DFT results

## chalcopyrite copper aluminum ditelluride, Cu-site Li (Li$_{Cu}$), site fraction 1/8
DFT (r2SCAN) results
substitution energy E$_{sub}$: -1.63 eV

## RuRh$_3$ (P4/mmm)
SevenNet-0 (machine-learned potential) results
atomic volume: 14.2 A^3/atom